Calculated properties

We ran r²SCAN on Sb at the Ni position in cubic Al1 Ni1 (Pm3̄m, no. 221) (remark: not checked against measurements; may not be converged with the cell's size) and found that its solution energy of Sb relative to bulk Sb and bulk Ni is 4.28 eV.